rutile TiO2 with 2 Al for Ti and 1 O vacancy in 8 formula units, lowest arrangement found, (110) film strained 50% of the way to the lattice of IrO2, space group Cm, the ideal rutile cell's axes a ≤ b, single domain at 0 K and fixed strain
functional: PBEsol
remark: the same calculation in r2SCAN+rVV10 missed its lab check; the cell is polar, so this may be a frozen ferroelectric's response; undoped rutile TiO2 comes out much too soft
large-signal out-of-plane permittivity over ±1 MV/cm: 31.3
electric-field-induced polarisation at 1 MV/cm along the stiffer of the two film-normal directions: 2.57 μC/cm2
stored energy density at an out-of-plane field of 1 MV/cm in the stiffer direction: 1.27 J/cm³

polar Pca2₁ orthorhombic HfO₂, (011)-oriented film, +2% biaxial strain
functional: PBEsol
remark: not checked against measurements
average clamped static dielectric constant: 24.6
static dielectric constant perpendicular to the film plane at constant strain: 24.7
average high-frequency dielectric constant ε_∞: 5.12
static dielectric constant for E ∥ a (long axis), clamped cell: 21.5
low-frequency dielectric constant along [010], clamped cell: 26.8
polar-axis (c) static dielectric constant, strain-clamped: 25.4

aqueous cleavage of the Si-O bond of SiF-O at a corner of the cage Si4O6, whose other corners bear H (a cluster model of SiO2) by HF2⁻, associative attack at 1 molar etchant, with 3 more water molecules included explicitly
functional: ωB97M-V/SMD//B3LYP-D4
remark: this method missed its lab check
gas-phase ΔE_el part of the activation Gibbs energy at 25 °C: -57.8 kJ/mol
continuum solvation contribution to ΔG‡ at 25 °C: 31.0 kJ/mol
ΔZPE‡ at 25 °C: 5.9 kJ/mol
thermal enthalpy contribution to ΔG‡ at 25 °C: 1.4 kJ/mol
entropic component of the activation free energy (−TΔS, 25 °C): 52.6 kJ/mol

the gas-phase dissociative ionization e⁻ + PO(OMe)2 → P(OMe)2⁺ + O + 2 e⁻
functional: CCSD(T)//ωB97X-D3(BJ)
remark: not checked against measurements
0 K thermochemical threshold energy: 11.81 eV

amorphous phase of In-Ga-Zn-O with 2:1:2 cation stoichiometry, 10 non-hydroxyl O atoms (those within 4 Å of the defect) at interstitial H (charge -1; as a hydroxyl; nearest metals Zn at 2.6 Å, In at 2.7 Å, In at 2.7 Å, Zn at 2.9 Å and In at 2.9 Å)
functional: r2SCAN
remark: not checked against measurements; a learned potential made the glass; it may ionize in a larger cell; metals trap two of the electrons, and in HSE06 such forms are almost never as stable as charge +1; without the cell's charged background, about 0.2 eV higher per unit of positive charge
average initial-state O 1s BE shift vs. the same atoms in the defect-free cell: -0.02 eV

InGaZnO₄ with an amorphous structure, O atom (bonded to 1 Ga and 2 Zn; 3.46 Å from the defect) at interstitial H (charge -1; as a hydroxyl; nearest metals Zn at 2.5 Å, Ga at 2.6 Å, Ga at 2.6 Å, Zn at 2.7 Å and In at 3.0 Å)
functional: r2SCAN
remark: not checked against measurements; a learned potential made the glass; it may ionize in a larger cell; metals trap two of the electrons, and in HSE06 such forms are almost never as stable as charge +1; includes a lasting rearrangement of the glass; without the cell's charged background, about 0.2 eV higher per unit of positive charge; with the core hole its sign may differ
initial-state O 1s core-level shift (CLS) from the mean O binding energy in the defect-free film: -0.70 eV
initial-state contribution to the O 1s binding energy shift, referenced to the same atom with no defect present: -0.15 eV

zirconium-alloyed HfO₂ in the tetragonal P42/nmc structure with the solute occupying 25% of cation positions and filling one by one the adjacent cation layers stacked along the a axis of the polar cell, Hf₂₄Zr₈O₆₄ supercell, zero stress
functional: r2SCAN
remark: not checked against measurements
average high-frequency dielectric constant ε_∞: 4.82

amorphous MoO₃ with 4.1 OH/nm² (model of the native oxide on Mo), reaction O-H* + MoO2Cl2 → O-MoO2Cl* + HCl at a full inhibitor layer of 3-hexyne (bound by hexyne + H* → C6H11*; 2.7 per nm²), less one molecule per cell,, surface cell area 1.46 nm²
functional: rev-vdW-DF2//r2SCAN+rVV10
remark: not checked against measurements; one patch of a glass that a learned potential made
reaction energy between isolated reactants and isolated products: 0.49 eV